Calculated properties

Compound; Space group; Functional; Result; lab value
V8GaC4; C2/m; r2SCAN+rVV10; compression modulus 221 GPa; -
Zr11N12; R-3m; r2SCAN; mean atomic volume 12.2 Å³ per atom; -
ordered Ta0.5Nb0.5V8N9; P-6m2; r2SCAN; net magnetic moment μ 0.00 μB/atom; -
MgGeTeO6 (100); P42nm; HSE06, as a correction to r2SCAN+rVV10; "IP_HSE06 9.52 eV; depth of the HSE06 conduction band edge below the vacuum level at the most stable surface 6.35 eV"; -
TaNb2B4; Immm; r2SCAN; net magnetic moment μ 0.00 μB/atom; -
Ti9O2N4 (11-26); P-3c1; r2SCAN; workfunction 3.06 eV; -
Zr2NS; P63/mmc; r2SCAN; "density ρ 6.33 g/cm3; energy above the convex hull of competing phases 81 meV/atom; cohesion energy 6.59 eV atom⁻¹; density of states at the Fermi level 0.38 per eV per atom"; -
dysprosium oxyfluoride; P4/nmm; r2SCAN; "density ρ 8.26 g/cm3; energy above the convex hull of competing phases 17 meV/atom"; DyOF (phase not stated): density = 8.18 g/cm³
Ba2ScSbO6; Fm-3m; r2SCAN; "G 101 GPa; elastic modulus 248 GPa"; -
CdMnHf2O7; Cmcm; r2SCAN; mean atomic volume 11.1 Å³ per atom; -
BeGeTeO6; P42nm; r2SCAN+rVV10, averaged at 300 K; average effective mass of holes 1.33 m_0; -
Ga3AlO6; Pna21; r2SCAN+rVV10; "G 93 GPa; elastic modulus 242 GPa"; -